Computed values

Crystal  Symmetry  Case  Functional  Remark  Result
amorphous gallium-zinc oxide (1:5 Ga:Zn)  -  O atom (neighbours Zn at 1.93 Å (which has 4 O), Zn at 1.94 Å (4 O), Zn at 1.95 Å (4 O), Zn at 1.97 Å (4 O)), melt-quench model no. 7, without defects  r2SCAN ΔSCF  not checked against measurements; a learned potential made the glass  O 1s core-level binding energy shift relative to the O average in the defect-free film -0.01 eV
RhAl (rhodium aluminide)  Pm-3m, no. 221  under [111] uniaxial tensile stress  r²SCAN  -  σ_true (tension, ε = 1%) 2.96 GPa; σ_true (tension, ε = 2.5%) 6.83 GPa; σ_true (tension, ε = 5%) 12.0 GPa; σ_true (tension, ε = 7.5%) 15.8 GPa; σ_true (tension, ε = 10%) 18.7 GPa; σ_true (tension, ε = 12.5%) 20.7 GPa
amorphous indium-gallium oxide (3:1 In:Ga)  -  O atom (bonded to 2 In and 1 Ga; 2.51 Å from the defect) at interstitial H (charge -1; as H on metal; nearest metals In at 2.0 Å, In at 2.1 Å, In at 2.1 Å, In at 2.4 Å and In at 4.0 Å)  r²SCAN  such values missed their lab check; a learned potential made the glass; usually not the lowest form at this charge  ¹⁷O C_Q 5.96 MHz; electric-field-gradient (EFG) asymmetry η 0.55
β-Si3N4(10-10) (NH2: 4.5 nm⁻², NH: 4.5 nm⁻²)  -  band of the rock of CH3 bonded to Si (mixed with the antisymmetric Si-C stretch of CH3 bonded to Si; the 2nd highest in wavenumber of 3 such; 2 modes per cell) at the reacting site after the step N-H* + SiMe3(NMe2) → N-SiMe3* + HNMe2, in-plane cell area of 1.3 nm²  GGA-PBEsol  not checked against measurements; the product may have lower forms  IR band intensity per simulation cell (electric field along the surface normal) 4.3 km/mol
reaction Pt(CH3)3(Cp)* → Pt(CH3)3* + (Cp)* on Si-terminated PtSi(011) (axes b < a < c) precovered with 2.5 H per nm²  -  in-plane cell area 1.58 nm²  harmonic transition-state theory on rev-vdW-DF2  this method missed its lab check on clean surfaces' barriers; the path may rise further; any barrier to entering the layer is left out; only an estimate, as no saddle converged; may be too fast, as any rise to the separated fragments isn't counted  log10 γ (reaction probability per gas-phase collision with the surface, no blocking by the layer, 300 °C) -1.1
vitreous La2Si2O7  -  one Kr atom, at one supercell's bottleneck, with a closest Kr–O contact of 2.71 Å and its centre 1.75 Å from the nearest atom of the empty host  r2SCAN+rVV10  not checked against measurements; a learned potential made the glass; bonds of the glass change; what the saddle joins is unconfirmed; one of the path's saddles is unconfirmed, so the barrier may be too low; a lower path may be missing  permeation energy barrier ΔE_perm (top of the easiest pathway through the glass, with the free gas as zero) 3.33 eV; bottleneck energy of the easiest diffusion path through the glass, relative to the most stable site 2.76 eV; change in the permeation barrier due to zero-point motion 0.02 eV
pyridine adsorbed on AlN(0001), with three F for every four top Al atoms  -  molecular adsorption, coverage 1.00 nm⁻²  r2SCAN+rVV10  the slab has an unscreened polarization field; a bond of the surface opens  shortest bond length between an N atom of the adsorbate and an Al atom of the surface 1.96 angstrom; largest adsorption-induced change in C-C bond length -0.017 angstrom; largest C-N bond length change, adsorbed minus free molecule 0.013 angstrom
bare CoSi2(111), ending in a Si-Co-Si trilayer  -  ordered monolayer of the phosphonic acid C6H7O3P (R-PO(OH)2 → RPO3H* + ½ H2, R = phenyl), 4.1 molecules/nm², 2 per cell  rev-vdW-DF2  not checked against measurements; a proton has passed between the heads, so the equation gives their average form; includes a rearrangement of the surface  reaction energy per molecule relative to the uncoated surface and gas-phase molecules (negative = favorable) -2.37 eV; monolayer formation energy per unit area from the uncoated surface and the gas (negative if favourable) -9.7 eV/nm²